harmonic transition-state theory on r²SCAN+rVV10//rev-vdW-DF2 run on reaction CN* → C* + N* on N-terminated ε-TaN(10-11) (remark: the same calculation in rev-vdW-DF2 missed its lab check on barriers) finished: log10 of the forward rate constant in s⁻¹ (200 °C) = -10.8, log10 of the forward rate constant in s⁻¹ (300 °C) = -6.6, log10 of the forward rate constant in s⁻¹ (400 °C) = -3.7, log10 of the backward rate constant in s⁻¹ (300 °C, per site at unit coverages) = -5.5
LAK on r²SCAN geometries run on amorphous In-Ga-Zn oxide (In:Ga:Zn = 3:1:1), O atom (bonded to 2 In and 1 Ga; 3.40 Å from the defect) at an O vacancy holding one H (charge +1; as H on metal; the missing O was bonded to 2 In and 1 Zn; nearest metals In at 1.9 Å, In at 2.2 Å, Zn at 3.0 Å, Ga at 3.2 Å and In at 3.7 Å) (remark: such values missed their lab check; a learned potential made the glass; includes a lasting rearrangement of the glass) finished: quadrupole coupling C_Q of ¹⁷O = 4.31 MHz
HSE06 (partly with r²SCAN force constants) + T-matrix and Boltzmann transport run on 4H-silicon carbide, Fe incorporated on the C sublattice, 4H polytype, quasi-cubic (k) C site, neutral, Fe relaxed off the site, like an interstitial beside a vacancy, 1e20 defects/cm³, averaged over directions (remark: the same calculation in r2SCAN missed its lab check; from a small supercell, whose images affect the defect strongly) finished: lattice thermal conductivity at 300 K (with only the defect's mass change) = 252 W/(m K), lattice thermal conductivity at 300 K (with only the defect's force-constant change) = 207 W/(m K)
transition-state theory on r²SCAN+rVV10 run on bare (0001) face of ruthenium, reaction RuCpEt(CO)2 → C9H9O2Ru* + H* (by C-H scission; RuCpEt(CO)2 = dicarbonyl(cyclopentadienyl)(ethyl)ruthenium) at a full inhibitor layer of acetic acid (bound by AcOH → C2H3O2* + ½ H2; 7.6 per nm²), less one molecule per cell,, 1.57 nm² cell, gas at 10 Pa (remark: not checked against measurements; a by-product's leaving isn't counted; a product has no bond to the surface, and might desorb; assumes that the H is carried off; other bonds change too; with estimated vibrations) finished: log10 of the net rate per site in s⁻¹, ignoring competing reactions (150 °C) = -9.4, log10 of the net rate per site in s⁻¹, ignoring competing reactions (250 °C) = -8.2, log10 of the net rate per site in s⁻¹, ignoring competing reactions (350 °C) = -7.4
transition-state theory on r²SCAN+rVV10 run on bare Cu(111), reaction WCl5 → WCl4* + Cl*, 0.88 nm² cell, gas at 10 Pa (remark: this method missed its lab check on sticking probabilities) finished: Arrhenius activation energy of the reaction from the adsorbed state (250 °C) = 0.23 eV, log10 of the prefactor of the reaction from the adsorbed state in s⁻¹ (250 °C) = 12.7, log10 of the rate constant of the reaction from the adsorbed state in s⁻¹ (250 °C) = 10.5, log10 of the reverse rate constant in s⁻¹ (250 °C) = 8.1, log10 of the forward rate per site in s⁻¹, ignoring the reverse reaction (250 °C) = 4.1
ωB97M-V//ωB97X-D3(BJ) run on gas-phase DEA channel MnBr(CO)5 + e⁻ → MnBr(CO)4⁻ + CO (remark: not checked against measurements) finished: thermochemical threshold energy at 0 K = -1.05 eV
transition-state theory on r²SCAN+rVV10 run on amorphous SiO2 (OH/Si = 1/6, modeled as Si36O75H6), one HCl molecule, at one cell's bottleneck, centred 2.42 Å from the nearest atom of the undisturbed glass, closest contact H to O 2.29 Å (remark: not checked against measurements; the glass is a bond-switching model; a lower path may be missing; uncertain by an order of magnitude or more; a real film may be far more permeable) finished: log10 of the permeability in mol/(m s Pa) (that cell's, dilute gas, 200 °C) = -18.6, log10 of the permeability in mol/(m s Pa) (that cell's, dilute gas, 400 °C) = -17.4
DD-PBE0 on HSE06 geometries run on gallium arsenide, C interstitial, charge 0, spin 1, about Cs symmetry, nucleus: As with 1 C at 1.84 Å and 2 Ga at 2.41 Å, 1.84 Å from the atom with the most spin (remark: the isotropic part lacks core polarization) finished: isotropic ⁷⁵As hyperfine coupling a = -4.04 MHz, axial ⁷⁵As hyperfine coupling b (A∥ = a + 2b) = 99.4 MHz
HSE06 on r²SCAN geometries run on amorphous In-Ga-Zn-O (In:Ga:Zn = 1:4:1), Ga atom (bonded to 4 O; 2.58 Å from the defect) at interstitial H (charge +1; as a hydroxyl; nearest metals Ga at 2.4 Å, Ga at 2.6 Å, In at 2.6 Å, Ga at 2.8 Å and Ga at 2.9 Å) (remark: such values missed their lab check; a learned potential made the glass; includes a lasting rearrangement of the glass) finished: quadrupole coupling C_Q of ⁷¹Ga = 16.1 MHz
optB88-vdW//rev-vdW-DF2 run on Al(N(CH3)2)3F* → Al(N(CH3)2)3* + F* on the Al-terminated RuAl(100) surface (remark: the same calculation in rev-vdW-DF2 missed its lab check) finished: activation barrier from the adsorbed reactant = 0.54 eV
PBEsol ΔSCF on HSE06 geometries run on orthorhombic Hf0.5Zr0.5O2(100)/amorphous SiO2 stack, Hf atom (bonded to 6 O at 2.05 to 2.10 Å; 2.3 Å from the defect's centre; 4.2 Å into the orthorhombic Hf0.5Zr0.5O2 from the interface) at an O vacancy (charge +2; 3.0 Å into the orthorhombic Hf0.5Zr0.5O2 from the interface) in a stack (remark: atoms' shifts narrowly missed their lab check; one small model of the interface; the alloy is an ordered stand-in; the frozen core made Hf's shifts 21% too large in test molecules) finished: core-level Hf 4f binding-energy shift (relative to the mean line inside the orthorhombic Hf0.5Zr0.5O2 without the defect) = 0.23 eV, initial-state part of the Hf 4f shift (relative to the mean line inside the orthorhombic Hf0.5Zr0.5O2 without the defect) = 0.22 eV, final-state (screening) part of the Hf 4f shift (relative to the mean line inside the orthorhombic Hf0.5Zr0.5O2 without the defect) = 0.01 eV
r²SCAN with semicore states run on a-InGaZnO4 model prepared by cooling at 270 K/ps, O atom (bonded to 1 In and 3 Zn at 1.93 to 2.09 Å), defect-free, quenched sample 7 (remark: such values missed their lab check; a learned potential made the glass) finished: quadrupole coupling C_Q of ¹⁷O = 2.77 MHz
transition-state theory on ωB97M-V//r²SCAN+rVV10 run on AlOF in amorphous form, ligand transfer F* + AlCl(CH3)2 → Cl* + AlF(CH3)2, which hands Cl to a top Al atom (originally bonded to 4 F and 2 O), 1.39 nm² cell (remark: r2SCAN+rVV10 missed its lab check on barriers; a higher saddle may lie on the way; a lower path may exist; one site of one small amorphous model; the barrier may be largely the molecule's release from another site; the products lie above the transition state; the starting site has a lower form) finished: log10 of the rate of crossing the barrier in s⁻¹ (from the gas at 1 Torr, per free site, 350 °C) = -1.4, log10 of the rate constant of crossing the barrier in s⁻¹ (from the adsorbed state, 150 °C) = -7.7, log10 of the rate constant of crossing the barrier in s⁻¹ (from the adsorbed state, 250 °C) = -3.9, log10 of the rate constant of crossing the barrier in s⁻¹ (from the adsorbed state, 350 °C) = -1.4
CCSD(T) with measured sublimation enthalpies and rev-vdW-DF2's formation energy of the solid run on the reaction TiBr4(g) + 7/2 [AlH(CH3)2]2(g) → TiAl2(s) + 4 Al(CH3)2Br(g) + AlH2(CH3)(g) + 5 CH4(g) finished: reaction enthalpy at 298 K = -1.67 eV
r²SCAN+rVV10 run on bare (110) face of molybdenum, methoxytrimethylsilane adsorbed, 1.12 nm² cell finished: shortest distance from the molecule's O to the surface's Mo = 2.32 Å, elongation of the molecule's most stretched Si-O bond on adsorption = 3 %, net Bader charge of the adsorbed molecule = -0.11 e
r²SCAN+rVV10 run on single Co adatom on clean ZrN(100), unreacted with the surface (remark: this method missed its lab check) finished: binding energy against the free atom (positive if bound) = 2.95 eV
HSE06 on r²SCAN+rVV10 geometries run on a free-standing (100) film of 3 cation layers cut from brookite (Pbca) TiO2, indexed on a 9.2 × 5.4 × 5.1 Å cell, bare (remark: not checked against measurements; the k-mesh can miss a band edge) finished: electron affinity (from the bulk band edge, face with the higher vacuum level) = 5.10 eV, electron affinity (from the bulk band edge, face with the lower vacuum level) = 4.92 eV
ωB97X-D3(BJ) run on gaseous Cu(acac)(OH2)⁺, doublet, cation of: (acetylacetonato)(aqua)copper (remark: a structure keeps a stray imaginary mode) finished: shortest Cu-O distance (center to ligand) = 1.798 Å, longest Cu-O distance (center to ligand) = 1.959 Å, smallest O-Cu-O angle = 96 degrees, largest O-Cu-O angle = 163 degrees
BEEF-vdW on rescaled rev-vdW-DF2 geometries run on ScSi(010) slab with one Mo atom substituted at the Si site 2.1 Å below its Sc-terminated surface, axes c < a < b, Mo relaxes off the site (remark: the same calculation in rev-vdW-DF2 missed its lab check on pure metals; a host atom moved far off its site) finished: substitution energy (Mo taken from solid Mo, Si returned to solid Si) = 2.63 eV, segregation energy (from the like site 5.4 Å deep, negative if this site is favored) = -0.54 eV
transition-state theory on PBE0-D3(BJ) run on gas-phase reaction Rh(iPr-amd)(CO)2 + NH3 → Rh(NH2)(CO)2 + HiPr-amd, iPr-amd: N,N'-diisopropylacetamidinato (remark: not checked against measurements; the saddle lies below the separated products; the barrier from the reactants' complex may be much higher) finished: log10 of the rate per molecule in s⁻¹ under 100 Pa of the co-reactant (200 °C) = -5.7, log10 of the rate per molecule in s⁻¹ under 100 Pa of the co-reactant (300 °C) = -3.0, log10 of the rate per molecule in s⁻¹ under 100 Pa of the co-reactant (400 °C) = -1.1
r²SCAN-D4//rev-vdW-DF2 run on solid-phase Sc(C5H5)3, molecular crystal, space group P212121, 4 formula units per primitive cell, hypothetical packing copied from the Yb analogue (remark: the same calculation in rev-vdW-DF2 missed its lab check on differences between like compounds; melting and decomposition are ignored; this method overstates metal-organics' vapor pressures, on average over tenfold) finished: log10 of the vapor pressure in Pa (25 °C) = -2.3, log10 of the vapor pressure in Pa (125 °C) = 2.1, log10 of the vapor pressure in Pa (175 °C) = 3.6, log10 of the vapor pressure in Pa (225 °C) = 4.8, sublimation temperature at a vapor pressure of 1 Torr = 397 K
PBEsol ΔSCF on HSE06 geometries run on HfO2/SiO2 on Si(001), Si atom (bonded to 1 O at 1.67 Å, 1 C at 1.86 Å and 2 Si at 2.31 to 2.33 Å; bonded to the added C; 0.7 Å into the Si from the Si/SiO2 interface at the channel's upper face) at a Si dangling bond (backed by two Si and one O) with added CH3 (charge 0; 0.2 Å into the amorphous SiO2 from the Si/SiO2 interface at the channel's upper face) in a stack (remark: atoms' shifts narrowly missed their lab check; one small model of the interface; the frozen core made Si's shifts 12% too large in test molecules) finished: core-level Si 2p binding-energy shift (relative to the mean line inside the Si without the defect) = 0.80 eV, initial-state part of the Si 2p shift (relative to the mean line inside the Si without the defect) = 0.22 eV, final-state (screening) part of the Si 2p shift (relative to the mean line inside the Si without the defect) = 0.58 eV
PBEsol on HSE06 geometries run on α-quartz silica, F–N defect pair (F_i–N_O), charge +1, spin 1/2, about C1 symmetry, nucleus: F with 1 N at 1.33 Å, part of the defect, 1.33 Å from the atom with the most spin finished: net spin on the atom (in its Voronoi cell) = 0.164 electrons
r²SCAN-D4/SMD//B3LYP-D4 run on HF + SiF2(GeH3)2 → SiF3(GeH3) + GeH4 (in water), undissociated molecules at 1 mol/L in pure water, no explicit solvent (remark: checked against only a few measurements; the continuum hydrates HF too weakly) finished: Gibbs energy of reaction at 25 °C = -139.1 kJ/mol
HSE06 on r²SCAN geometries run on amorphous Ga-Zn-O with Ga:Zn = 1:2, Ga atom (bonded to 4 O; 3.74 Å from the defect) at interstitial H (charge -1; as a hydroxyl; nearest metals Zn at 2.4 Å, Ga at 2.4 Å, Zn at 2.4 Å, Zn at 2.7 Å and Zn at 2.7 Å) (remark: such values missed their lab check; a learned potential made the glass; metals trap two of the electrons, and in HSE06 such forms are almost never as stable as charge +1) finished: quadrupole coupling C_Q of ⁷¹Ga = -9.7 MHz
binary-encounter-Bethe (BEB) theory on Hartree-Fock orbitals with an ωB97M-V threshold run on gaseous Al(O2CH)3, name: tris(formato)aluminium (remark: not checked against measurements) finished: electron-impact ionization rate coefficient (Maxwellian electrons, kT = 2 eV) = 8.8e-17 m³/s, electron-impact ionization rate coefficient (Maxwellian electrons, kT = 3 eV) = 1.1e-15 m³/s, electron-impact ionization rate coefficient (Maxwellian electrons, kT = 5 eV) = 1e-14 m³/s, electron-impact ionization rate coefficient (Maxwellian electrons, kT = 10 eV) = 7.1e-14 m³/s
scalar-relativistic r²SCAN run on isolated neutral H–F atom pair, lowest electronic state found, positive if the F end is positive finished: dipole moment (0.25 Å apart) = -0.87 D, dipole moment (0.3 Å apart) = -0.97 D, dipole moment (0.35 Å apart) = -1.04 D, dipole moment (0.4 Å apart) = -1.10 D, dipole moment (0.45 Å apart) = -1.16 D, dipole moment (0.5 Å apart) = -1.22 D
r²SCAN+rVV10 + harmonic transition-state theory on rescaled rev-vdW-DF2 geometries and vibrations run on inward diffusion of H at the ferromagnetic Ni(111) surface, 2.1 H atoms/nm², from its most stable site up to 2.15 Å deep to that 2.15 to 4.3 Å deep, no tunneling finished: log10 of the rate constant in s⁻¹ (200 °C) = 6.8, log10 of the rate constant in s⁻¹ (300 °C) = 7.9, log10 of the rate constant in s⁻¹ (400 °C) = 8.7
transition-state theory on rev-vdW-DF2//r²SCAN+rVV10 run on Cu2O(100) with 5.6×10¹⁴ cm⁻² bridging OH (copper native oxide model), reaction O-H* + MoCl5 → O-MoCl4* + HCl at a full inhibitor layer of butanethiol (bound by BuSH + OH* → C4H9S* + H2O; 5.6 per nm²), less one molecule per cell,, 1.43 nm² cell, gas at 10 Pa (remark: not checked against measurements; with estimated vibrations) finished: log10 of the net rate per site in s⁻¹, ignoring competing reactions (250 °C) = -1.8, log10 of the net rate per site in s⁻¹, ignoring competing reactions (400 °C) = -1.7, log10 of the net rate per site in s⁻¹, ignoring competing reactions (550 °C) = -1.5
HSE06 on r²SCAN+rVV10 geometries run on substrate-free HfO2 film with a thickness of 6 cation layers, cut parallel to the (010) plane of the polar Pca21 crystal, polar axis c, with 1 NH3 taken up on each face per 26 Å² cell (remark: not checked against measurements) finished: surface energy (mean of both faces, relative to the crystal and free NH3 at 0 K) = 1.13 J/m2, energy relative to the bulk monoclinic (P21/c) phase and free NH3 at 0 K = 381.2 meV per cation, energy of the crystal that it was cut from relative to the bulk monoclinic (P21/c) phase = 72.4 meV per cation, energy change from the bare film (per NH3 taken up, negative if favorable) = -1.315 eV
LAK on r²SCAN geometries run on amorphous Ga-Zn-O with Ga:Zn = 1:1, Zn atom (bonded to 4 O at 1.93 to 2.02 Å), defect-free, quenched sample 1 (remark: such values missed their lab check; a learned potential made the glass) finished: quadrupole coupling C_Q of ⁶⁷Zn = 15.8 MHz
r²SCAN + T-matrix and Boltzmann transport run on B3 aluminum phosphide, Si interstitial, charge +2, no free-carrier scattering, 1e20 defects/cm³ (remark: this method missed its lab check on dopants that give free carriers; the defect's scattering is probably a little low; rough, as an atom is too loosely held to be harmonic) finished: mean phonon-defect scattering rate (1 THz) = 9.2 ns⁻¹, mean phonon-defect scattering rate (1.5 THz) = 230 ns⁻¹, mean phonon-defect scattering rate (2 THz) = 28 ns⁻¹, mean phonon-defect scattering rate (3 THz) = 38 ns⁻¹, mean phonon-defect scattering rate (4 THz) = 99 ns⁻¹, mean phonon-defect scattering rate (6 THz) = 130 ns⁻¹